Computed values

crystal & symmetry & case & method & result & expt. \\
\hline
Sc4TaN5 (scandium tantalum nitride) & C2/m & - & r²SCAN & G-modulus 183 GPa; Young's modulus of elasticity 439 GPa & - \\
AgCuHgSiSe4 & I-4 & (103) face & r²SCAN & surface energy γ 0.34 J/m^2 & - \\
TaNb2WS8 (tantalum niobium tungsten sulfide) & Imm2 & - & r2SCAN, from the optical spectrum & free-carrier plasma frequency ω_p 2.49 eV & - \\
Zr3TlS & Cmcm & - & r²SCAN & width of the photon-energy range with indefinite permittivity 0.00 eV; C* (CIE L*C*h) 3; L* colour parameter 76; CIE a* 1; CIE b* 2; minimum principal-axis plasma energy ħω_p,min 2.35 eV & - \\
wurtzite SiC & - & - & r2SCAN+rVV10 & ΔH_f -0.32 eV atom⁻¹ & SiC (β, cubic, F-43m): formation enthalpy = -65.3 kJ/mol (298 K) \\
CuZn2GaTe4 (copper zinc gallium telluride) & I-42m & - & AMSET without the carriers' screening of phonons (r2SCAN's bands fitted to HSE06's, with spin-orbit coupling) & thermoelectric power from AMSET for 10¹⁹ electrons/cm³ at 600 K -296 uV/K; intrinsic electron–polar-phonon scattering rate at 600 K 46.5 per ps; polar optical phonon (POP) fraction of intrinsic electron scattering at 600 K 84 %; electrical conductivity at an electron concentration of 10¹⁹ cm⁻³ and 600 K (AMSET) 126 S/cm & - \\
La3In5O12 & Ia-3d & - & r2SCAN+rVV10 & bulk modulus B 136 GPa & - \\
γ-BaAlF5 & - & (010) face & r2SCAN+rVV10 & surface energy γ 0.61 J/m^2 & - \\
NdSb (neodymium antimonide) & Fm-3m & - & PBEsol & 300 K nanowire resistivity for a square cross section 8 nm on a side 60.9 μΩ-cm & - \\
Bi2SbTe3 & P-3m1 & - & r2SCAN+D4 & four-phonon (4ph) share of scattering among the phonons responsible for heat transport at 300 K from the Peierls–Boltzmann equation in r2SCAN 12.9 %; mean free path above which phonons carry half of the heat at 300 K (Boltzmann transport, r²SCAN) 15.0 nm & - \\
Hf2Nb2C3 (hafnium niobium carbide) & R-3m & (10-17) face & r²SCAN & surface energy γ 2.07 J/m^2 & - \\
MoSeS & P-3m1 & - & r2SCAN+D4 & magnetic moment 0.00 μ_B/atom & - \\